Simulation summary

formula; theory; remark; energy of formation from H₂O(g), PH₃(g), HF(g) and H₂(g) [eV]
PFO(ads) on Mo(110); r²SCAN+rVV10//rev-vdW-DF2; the same calculation in rev-vdW-DF2 missed its lab check; -3.24